rev-vdW-DF2 run on Ti(CH3)Cl2 adsorbed on Si/Ti-terminated Ti5Si3(0001) (remark: the program warned about an electronic state) finished: nearest-neighbor distance from adsorbate Ti to surface Ti = 2.64 Å, minimum bond length from adsorbed-species titanium to surface silicon = 2.70 Å, minimum bond length from adsorbed-species carbon to surface titanium = 2.33 Å, minimum bond length from adsorbed-species chlorine to surface titanium = 2.45 Å, Ti–C bond length in the adsorbate = 2.21 Å, maximum C–H bond distance in the adsorbate = 1.12 Å